Simulation summary

When AlAu₂Ti₂Tl (P4̄m2) is calculated with DFT-LDA, the single-crystal elastic constant C13 is 108.8 GPa, the single-crystal elastic constant C33 is 180.9 GPa, the single-crystal elastic constant C44 is 59.04 GPa, the Poisson's ratio (Hill) is 0.335, the polycrystalline longitudinal sound velocity is 4.367 km s⁻¹ and the transverse sound velocity v_t of the polycrystalline aggregate is 2.178 km s⁻¹.

We ran GGA-PBEsol on Al₅GaInN₇ (R3m) and found that its single-crystal elastic constant C13 is 85.50 GPa, its single-crystal elastic constant C33 is 407.4 GPa, its single-crystal elastic constant C44 is 81.99 GPa, its Poisson's ratio (Hill) is 0.272, its empirical-model Hv is 15.08 GPa and its polycrystalline longitudinal sound velocity is 8.525 km s⁻¹.

When GeO₄V (I4̄) is calculated with GGA-PBEsol, the single-crystal elastic constant C13 is 13.90 GPa, the single-crystal elastic constant C33 is 47.46 GPa, the single-crystal elastic constant C44 is 7.49 GPa, the largest local spin magnetic moment μ_spin is 0.739 μ_B, the Poisson's ratio (Hill) is 0.240 and the polycrystalline longitudinal sound velocity is 3.300 km s⁻¹.

When BeHgSe₄Zn₂ (R3m) is calculated with GGA-PBEsol, the single-crystal elastic constant C13 is 41.46 GPa, the single-crystal elastic constant C33 is 126.9 GPa, the single-crystal elastic constant C44 is 22.01 GPa, the Poisson's ratio (Hill) is 0.323, the polycrystalline longitudinal sound velocity is 3.978 km s⁻¹ and the transverse sound velocity v_t of the polycrystalline aggregate is 2.036 km s⁻¹.

We ran r²SCAN on CaCu2Zn3O6 (P31m) and found that its single-crystal elastic constant C13 is 108.7 GPa, its single-crystal elastic constant C33 is 199.9 GPa, its single-crystal elastic constant C44 is 7.16 GPa, its largest local spin magnetic moment μ_spin is 0.630 μ_B, its Poisson's ratio (Hill) is 0.444 and its polycrystalline longitudinal sound velocity is 5.472 km s⁻¹.

When AlGa₄InN₆ (R3) is calculated with r²SCAN, the single-crystal elastic constant C13 is 96.59 GPa, the single-crystal elastic constant C33 is 359.7 GPa, the single-crystal elastic constant C44 is 89.65 GPa, the Poisson's ratio (Hill) is 0.267, the empirical-model Hv is 15.63 GPa and the polycrystalline longitudinal sound velocity is 7.439 km s⁻¹.

We ran rev-vdW-DF2 on AlGeS₃ (P3̄1m) and found that its single-crystal elastic constant C13 is 7.95 GPa, its single-crystal elastic constant C33 is 35.38 GPa, its single-crystal elastic constant C44 is 3.37 GPa and its Poisson's ratio (Hill) is 0.288.

We ran optPBE-vdW on Br₂Cl₂MgRb₂ (I4/mmm) and found that its single-crystal elastic constant C13 is 11.73 GPa, its single-crystal elastic constant C33 is 39.66 GPa, its single-crystal elastic constant C44 is 4.85 GPa, its Poisson's ratio (Hill) is 0.309, its polycrystalline longitudinal sound velocity is 3.289 km s⁻¹ and its transverse sound velocity v_t of the polycrystalline aggregate is 1.729 km s⁻¹.